## Σ3 (111)[1-10] symmetric tilt grain boundary in bcc Fe
DFT-r2SCAN results
remark: r2SCAN probably overstates its magnetism; a lower structure may exist
shortest Fe-Fe distance: 2.26 Å